{"compound": "single-silanol-terminated (101) surface of α-cristobalite SiO₂ with a hydroxyl density of 4.9 nm⁻²", "system": "etch step (*O)3Si(SH) + HCl(g) → (*O)2SiCl(SH) + *OH (HCl breaking the Si-O back bond), 1.63 nm² surface cell", "method": "HSE06-D3(BJ)//r2SCAN+rVV10 with a ωB97M-V cluster correction", "remark": "r2SCAN+rVV10 missed its lab check on barriers", "activation barrier (from the adsorbed state) [eV]": 1.83, "transition-state energy (relative to the separated reactants) [eV]": 1.39, "reverse barrier [eV]": 0.43}
{"compound": "InGaZnO4", "space_group": "P2/m", "system": "vacancy of Ga, Ga and Zn ordered in rows, charge 0, spin 1/2, about C1 symmetry", "method": "r2SCAN on HSE06 geometries", "remark": "the state is in doubt", "net spin on all the Ga atoms [electrons]": 0.00, "net spin on all the In atoms [electrons]": 0.01, "net spin on all the O atoms [electrons]": 0.97, "net spin on all the Zn atoms [electrons]": 0.02}